1. MgSc2MoO6 in #146: r2SCAN+D3(BJ)-ATM maximum site-projected spin moment 1.221 μ_B
2. Ni3O4 in I41/amd: HSE06 (remark: doubtful) maximum site-projected spin moment 1.888 μ_B
3. Na2H4NiSe2O10 in P-1: r2SCAN+rVV10 maximum site-projected spin moment 1.719 μ_B
4. LiCrSe2, slab cut parallel to the (11-20) plane, about 7 Å thick ({110} on the underlying cubic axes), with Cu for the outermost Li: EV93 maximum site-projected spin moment 3.112 μ_B
5. Ag2FeSnSe4 in Pmn21: PBEsol (remark: not the ground state) maximum site-projected spin moment 3.118 μ_B
6. LiAgMn2Zr2S8 in Imm2: HSE06 (remark: not the ground state) maximum site-projected spin moment 4.107 μ_B
7. Sb4Se3Te3, Pb_Sb (site 2 of 4) in a sheet, 1 in 8: r2SCAN maximum site-projected spin moment 0.076 μ_B
8. Ag2ZnCl4 in #82, Se_Cl, 12.5% Se: r2SCAN (remark: doubtful: the cells may differ in a second way, such as a distortion that only some of them made, so their differences needn't come from the stated change) maximum site-projected spin moment 0.440 μ_B
9. NbMoS3Se in #8, Bi_Se (next to 3 Mo), 1 in 6: HSE12 maximum site-projected spin moment 0.361 μ_B
10. NiCl2 in #186: LDA maximum site-projected spin moment 1.407 μ_B, harmonic average of the effective mass of holes over crystal directions 1.141 m₀; vs lab value: NiCl2 (CdCl2 type, R-3m): ordered moment 2.11 μB (for Ni)
11. wolframite-type ScTaO4 in P2/c, Re substituting for Ta, 1 in 4: HSE06 (remark: doubtful: differences from other cells or methods may come from unequal k-meshes, smearings or other settings) maximum site-projected spin moment 1.055 μ_B
12. K2VBr6(001) slab in #12, 11.8 Å film: HISS maximum site-projected spin moment 1.080 μ_B
13. RuTlF6 in #148: PBEsol+U maximum site-projected spin moment 2.050 μ_B
14. Bi2O2S in #15, Pb_Bi, 1 in 16: EV93 maximum site-projected spin moment 0.157 μ_B
15. AgCu2BiF8 in #97: r2SCAN+D3(BJ) maximum site-projected spin moment 0.762 μ_B
16. Ba2NiN2 in #139: N12-SX maximum site-projected spin moment 1.118 μ_B
17. La2ZnCrO6(11-20) slab in #148, 11.1 Å film: r2SCAN+rVV10 maximum site-projected spin moment 2.476 μ_B
18. TaNbVO6 in #8: PBEsol maximum site-projected spin moment 1.955 μ_B, formation energy referenced to the C2/m phases of Ta2VO6 and Nb2VO6 -1.985 meV/atom
19. Gd5Se2O10Br3 in C2/m, In substituting for Se, 1 in 4: PBEsol maximum site-projected spin moment 6.856 μ_B
20. GdRuO4(001) slab in #14, 10.8 Å film: MS-B86bl (remark: not the ground state; doubtful) maximum site-projected spin moment 6.817 μ_B
21. Na2TaVSe4 in P-6m2, (11-20) surface, 3.5 Å film: r2SCAN+D3(BJ)-ATM maximum site-projected spin moment 1.992 μ_B
22. pyrochlore Gd2Ti2O7: mBEEF maximum site-projected spin moment 6.817 μ_B; vs lab value: ordered moment 7 μB (pyrochlore, polycrystal, for Gd, 0.8 K, on the ordered three quarters of Gd spins, intermediate phase, 160Gd-enriched, polarised neutron diffraction)
23. La3Cr2N6(101) slab in #139, 3.7 Å film: r2SCAN (remark: doubtful) maximum site-projected spin moment 1.418 μ_B
24. CuCdAlTe3 in #8, Mn_Cu, 1 in 6: DD-RSH-CAM maximum site-projected spin moment 4.709 μ_B
25. Mg2CdZnTe4 in #121, Sb_Cd, 1 in 4: TASK maximum site-projected spin moment 0.329 μ_B
26. LaCrS3(001) slab in #62, 6.5 Å film: HISS maximum site-projected spin moment 3.065 μ_B
27. Fr3IrF6 in #225, neutral O_i, 30-atom cell: r2SCAN+D3(BJ) (remark: doubtful: differences from other cells or methods may come from unequal k-meshes, smearings or other settings) maximum site-projected spin moment 1.010 μ_B
28. HgFeC4N4S4 in #82: HLE17 maximum site-projected spin moment 3.570 μ_B
29. Y2HoCs3Se6 in C2/m: PBEsol (remark: doubtful: the cells may be in different spin or electronic states, so their differences needn't come from the stated change) maximum site-projected spin moment 3.752 μ_B, formation energy referenced to the R-3m phases of HoCsSe2 and YCsSe2 -6.386 meV/atom
30. Mg2ZnNiF8 in #2: PBEsol maximum site-projected spin moment 1.704 μ_B
31. VPt3S3Se5 in #8: HSE06+D3(BJ) maximum site-projected spin moment 1.609 μ_B
32. Rb2LiCrI6(10-10) slab in #164, 13.6 Å film: r2SCAN+rVV10 maximum site-projected spin moment 3.178 μ_B